Simulation summary

Formula  Space group  System  Functional  Remark  log₁₀ cv for 50% C trapping at 100 °C (cv in vacancies per host atom)  log₁₀ cv for 50% C trapping at 400 °C (cv in vacancies per host atom)  log₁₀ cv for 50% C trapping at 800 °C (cv in vacancies per host atom)
Ta4N5  I4/m  C trapped at a vacancy of N, the lowest of the inequivalent N sites  r²SCAN+rVV10 on rescaled r²SCAN geometries  not checked against measurements  -62.4  -34.8  -22.0
ZrB2 (zirconium diboride)  P6/mmm  C bound to the B vacancy  r²SCAN+rVV10 on rescaled r²SCAN geometries  not checked against measurements  -82.3  -45.7  -28.8